{"formula": "gaseous B(allyl)Me2", "case": "name: (allyl)dimethylborane", "xc": "ωB97M-V without VV10//ωB97X-D3(BJ)", "remark": "not checked against measurements", "static electronic polarizability (αxx + αyy + αzz)/3 [Å³]": 11.8}
{"formula": "gaseous Ga(CH2Ph)Cl2", "case": "name: (benzyl)dichlorogallium", "xc": "ωB97M-V without VV10//ωB97X-D3(BJ)", "remark": "not checked against measurements", "static electronic polarizability (αxx + αyy + αzz)/3 [Å³]": 20.4}
{"formula": "gaseous ReI3", "case": "name: rhenium triiodide", "xc": "ωB97M-V without VV10//ωB97X-D3(BJ)", "remark": "not checked against measurements", "static electronic polarizability (αxx + αyy + αzz)/3 [Å³]": 22.9}
{"formula": "gaseous Nb(NH2)5", "case": "name: pentaamidoniobium", "xc": "ωB97M-V without VV10//ωB97X-D3(BJ)", "remark": "not checked against measurements", "static electronic polarizability (αxx + αyy + αzz)/3 [Å³]": 14.7}
{"formula": "gaseous Ta(NtBu)(NEtMe)2", "case": "name: (tert-butylimido)bis(ethylmethylamido)tantalum", "xc": "ωB97M-V without VV10//ωB97X-D3(BJ)", "remark": "not checked against measurements", "static electronic polarizability (αxx + αyy + αzz)/3 [Å³]": 30.3}
{"formula": "gaseous MoCl4(OMe)", "case": "name: tetrachloro(methoxo)molybdenum", "xc": "ωB97M-V without VV10//ωB97X-D3(BJ)", "remark": "not checked against measurements", "static electronic polarizability (αxx + αyy + αzz)/3 [Å³]": 18.7}
{"formula": "gaseous SOF2", "case": "name: thionyl fluoride", "xc": "ωB97M-V without VV10//ωB97X-D3(BJ)", "remark": "not checked against measurements", "static electronic polarizability (αxx + αyy + αzz)/3 [Å³]": 3.94}
{"formula": "gaseous Sn(SiH3)", "case": "name: (silyl)tin", "xc": "ωB97M-V without VV10//ωB97X-D3(BJ)", "remark": "not checked against measurements", "static electronic polarizability (αxx + αyy + αzz)/3 [Å³]": 12.7}
{"formula": "gaseous NiF(dmamp)", "case": "name: (1-dimethylamino-2-methyl-2-propoxo)fluoronickel", "xc": "ωB97M-V without VV10//ωB97X-D3(BJ)", "remark": "not checked against measurements", "static electronic polarizability (αxx + αyy + αzz)/3 [Å³]": 16.2}
{"formula": "gaseous Mn(CO)2", "case": "name: dicarbonylmanganese", "xc": "ωB97M-V without VV10//ωB97X-D3(BJ)", "remark": "not checked against measurements", "static electronic polarizability (αxx + αyy + αzz)/3 [Å³]": 13.2}
{"formula": "gaseous Mo(OAc)2", "case": "name: bis(acetato)molybdenum", "xc": "ωB97M-V without VV10//ωB97X-D3(BJ)", "remark": "not checked against measurements", "static electronic polarizability (αxx + αyy + αzz)/3 [Å³]": 14.4}
{"formula": "gaseous Rh(allyl)2", "case": "name: bis(allyl)rhodium", "xc": "ωB97M-V without VV10//ωB97X-D3(BJ)", "remark": "not checked against measurements", "static electronic polarizability (αxx + αyy + αzz)/3 [Å³]": 16.4}
{"formula": "gaseous GaMe2(CH2SiMe3)", "case": "name: dimethyl(trimethylsilylmethyl)gallium", "xc": "ωB97M-V without VV10//ωB97X-D3(BJ)", "remark": "not checked against measurements", "static electronic polarizability (αxx + αyy + αzz)/3 [Å³]": 19.2}
{"formula": "gaseous GeCl3(O2CH)", "case": "name: trichloro(formato)germane", "xc": "ωB97M-V without VV10//ωB97X-D3(BJ)", "remark": "not checked against measurements", "static electronic polarizability (αxx + αyy + αzz)/3 [Å³]": 12.9}
{"formula": "gaseous Ta(SH)2", "case": "name: bis(sulfanyl)tantalum", "xc": "ωB97M-V without VV10//ωB97X-D3(BJ)", "remark": "not checked against measurements; a ground state's spin is unsure", "static electronic polarizability (αxx + αyy + αzz)/3 [Å³]": 14.9}
{"formula": "gaseous Si(OH)4", "case": "name: tetrahydroxysilane", "xc": "ωB97M-V without VV10//ωB97X-D3(BJ)", "remark": "not checked against measurements", "static electronic polarizability (αxx + αyy + αzz)/3 [Å³]": 5.89}
{"formula": "gaseous SnMe2", "case": "name: dimethyltin", "xc": "ωB97M-V without VV10//ωB97X-D3(BJ)", "remark": "not checked against measurements", "static electronic polarizability (αxx + αyy + αzz)/3 [Å³]": 11.2}
{"formula": "gaseous WOCl4(C2H4)", "case": "name: tetrachloro(ethylene)oxotungsten", "xc": "ωB97M-V without VV10//ωB97X-D3(BJ)", "remark": "not checked against measurements", "static electronic polarizability (αxx + αyy + αzz)/3 [Å³]": 19.3}
{"formula": "gaseous YH2", "case": "name: yttrium dihydride", "xc": "ωB97M-V without VV10//ωB97X-D3(BJ)", "remark": "not checked against measurements", "static electronic polarizability (αxx + αyy + αzz)/3 [Å³]": 15.6}
{"formula": "gaseous MgCl(NCO)", "case": "name: chloro(isocyanato)magnesium", "xc": "ωB97M-V without VV10//ωB97X-D3(BJ)", "remark": "not checked against measurements", "static electronic polarizability (αxx + αyy + αzz)/3 [Å³]": 8.11}
{"formula": "gaseous Rh(hfac)", "case": "name: (hexafluoroacetylacetonato)rhodium", "xc": "ωB97M-V without VV10//ωB97X-D3(BJ)", "remark": "not checked against measurements; a ground state's spin is unsure", "static electronic polarizability (αxx + αyy + αzz)/3 [Å³]": 15.3}
{"formula": "gaseous Nb(NEt2)", "case": "name: (diethylamido)niobium", "xc": "ωB97M-V without VV10//ωB97X-D3(BJ)", "remark": "not checked against measurements", "static electronic polarizability (αxx + αyy + αzz)/3 [Å³]": 22.9}
{"formula": "gaseous tBuSH", "case": "name: tert-butanethiol", "xc": "ωB97M-V without VV10//ωB97X-D3(BJ)", "remark": "not checked against measurements", "static electronic polarizability (αxx + αyy + αzz)/3 [Å³]": 11.0}
{"formula": "gaseous SiMeI3", "case": "name: triiodo(methyl)silane", "xc": "ωB97M-V without VV10//ωB97X-D3(BJ)", "remark": "not checked against measurements", "static electronic polarizability (αxx + αyy + αzz)/3 [Å³]": 21.2}